Simulation summary

According to DFT-PBEsol, tetragonal ZrAg2Ga [#139] has a single-crystal elastic constant C13 of 111.2 GPa, a single-crystal elastic constant C33 of 121.8 GPa, a single-crystal elastic constant C44 of 35.20 GPa, a Drude ħω_p (rms average over x, y and z) of 4.138 eV, a basal-plane Drude plasma energy ħω_p of 4.131 eV and an ωp ∥ c of 4.152 eV.